Calculated properties

r2SCAN+U predicts that Li2NiMnTi2O8 (C2/m, monoclinic) has an energy above hull of 30 meV/atom and a density of 4.07 g/cm³.
r2SCAN+U shifted to the HSE06 gap gives KMoP2O7 (P21/c, monoclinic) a refractive index at long wavelengths of 1.70, an electronic permittivity of 2.88, a refractive index at 589 nm of 1.72, a birefringence at long wavelengths of 0.021, a birefringence at 589 nm of 0.024 and a Abbe number of 42.
r²SCAN predicts that Na4PdP2S8 (P-1, triclinic) has a hole mass (along [011]) of 1.4 m_e, a hole mass (at 15° from [11−1]) of 1.6 m_e and a hole mass (at 16° from a) of 9.1 m_e.
r²SCAN predicts that Rh9Ir2Cu (P4/mmm, tetragonal) has a nearest neighbours (Rh–Ir) of 2.65 Å, a nearest neighbours (Rh–Cu) of 2.67 Å and a nearest neighbours (Rh–Rh) of 2.67 Å.
r2SCAN+rVV10 shifted to the HSE06 gap predicts that Tl4CeS4 (C2/m) has a refractive index at long wavelengths of 2.85, an electronic permittivity of 8.14, a refractive index at 589 nm of 3.29, a birefringence at long wavelengths of 0.056, a birefringence at 589 nm of 0.095 and an onset of direct absorption at 1 per μm of 1.93 eV.
r²SCAN predicts that Sc2SnS (R-3m, rhombohedral) has an electrons per atom (filled shells, S 3p) of 4.7 and a band centre from the Fermi level (filled shells, S 3p) of -5.79 eV.
HSE gives Ba4Ti11O26 (P1) a theoretical band gap of 4.20 eV.
r²SCAN gives Fe17Ni12 (I-43m, cubic) a field gradient Vzz (Ni) of -1.39 ×10²¹ V/m², a field gradient's asymmetry (Ni) of 0.16, a quadrupole coupling size (Ni) of 5.43 MHz and a highest NQR line (Ni) of 2.73 MHz.
r²SCAN predicts that NaBa4Ga2B8O18Br3 (P42nm, tetragonal) has a distance to the next valence band of 0.00 eV.
r²SCAN predicts that Zr3Au2 (P4/mmm, tetragonal) has a mean Bader charge (Zr) of 0.99 e and a mean Bader charge (Au) of -1.48 e.
r2SCAN+rVV10 gives Cd2PdCl8 (C2/m, monoclinic) an electron density of states mass of 10 m_e, an effective density of conduction states at 300 K of 8.4e+20 per cm³, a distance to the next conduction band of 0.07 eV, a hole mass of 5.1 m_e, a hole density of states mass of 10 m_e and an effective density of valence states at 300 K of 8.2e+20 per cm³.
r²SCAN gives AgTiS2 (P63/mmc, hexagonal) a colour CIELAB (L*) of 61, a colour CIELAB (a*) of 2, a colour CIELAB (b*) of 8 and a colour CIELAB (C*) of 8.